DFT results

Calculations on [TiCl(H2O)5]2+ (solvent: water) (octahedral, doublet) with B3LYP-D4/C-PCM with 12 explicit outer waters yield a mean bond length from Ti to Cl of 2.337 Å, a mean bond length from Ti to water of 2.095 Å, a number of hydrogen bonds donated to the outer waters of 10 and a number of hydrogen bonds accepted from the outer waters of 0.00.